Simulation summary

crystal	system	functional	remark	E_ads of the molecule (negative = bound) [eV]
pristine TiN(100)	RuO4 adsorbed on a full inhibitor layer of benzotriazole (bound by benzotriazole → C6H4N3* + ½ H2; 5.0 per nm²), 1.78 nm² cell	optB88-vdW//r²SCAN+rVV10	not checked against measurements; it binds more strongly between the inhibitors; the adsorbed precursor is ionized, so this holds only at about one per cell	-0.82